Q: What does DFT-PBEsol give for rock-salt MgO with 4 Ba for Mg in 16 formula units (one quasi-random cell, stress-free, space group P1, pseudocubic axes a ≤ b ≤ c, single domain at 0 K and fixed strain) (remark: the same calculation in r2SCAN+rVV10 missed its lab check; the rock-salt cell is probably only metastable; the rock-salt cell is partly reconstructed; r2SCAN+rVV10 misses the rise in permittivity seen in real (Be,Mg)O films)?
A: The static k-value in the a direction is 15.3.